First-principles data

r2SCAN meta-GGA predicts that a free-standing (110) slab, 1.12 nm thick, of cubic Mo (molybdenum) in Im-3m, cubic (5 atomic layers, with 7.1 F atoms/nm² adsorbed in an ordered layer on the top face, 300 K, current along [1-1-1], by projection on atomic spheres) has a share of the ballistic conductance (on the adsorbed F) of 1.0 %, a share of the ballistic conductance (layer 1 from the top) of 22.7 %, a share of the ballistic conductance (layer 2 from the top) of 14.3 %, a share of the ballistic conductance (layer 3 from the top) of 16.0 %, a share of the ballistic conductance (layer 4 from the top) of 14.5 % and a share of the ballistic conductance (layer 5 from the top) of 31.6 %.